Rb2LiFeO4 (Cmc2_1) by PBE0 -> computed band gap 3.07 eV